1. Ir1 Mg1 Pt1 Sc1 [P4mm], neutral magnesium vacancy, 32-site supercell: HSE06 hybrid DFT density of states within about 0.4 eV of the Fermi level 0.218 states/eV per atom
2. ordered BeSn0.5Si0.5P2 (100) [I-4], film thickness 13.1 Å: DFT-LDA ionization energy 5.01 eV